Calculated properties

Formula; Space group; Functional; Result
monoclinic K2SrS2O8; C2; r2SCAN meta-GGA; volume per atom 13.8 A^3/atom
monoclinic GaLaTe2; P2_1/m; Boltzmann equation in r²SCAN; mean relative phonon linewidth at 300 K (BTE, r2SCAN) 11.10 %